DFT results

Within GGA-PBE, KSrCoH6 [F-43m] is found to have a ΔH_f of -0.38 eV atom⁻¹.